Simulation summary

Compound; Symmetry; Method; Remark; Conduction-band effective mass [m_e]
Al₃NbO₇; Pnma; DFT (PBEsol); doubtful; 2.62